compound & functional & remark & log10(compensating charge concentration [cm^-3]) \\
\hline
GaAs with 10^16.91 beryllium dopant atoms per cubic centimetre, synthesized at 650 °C with the anion share set to 0.1 & HSE (33% exact exchange) defect energies in mass action & an upper limit & 12 \\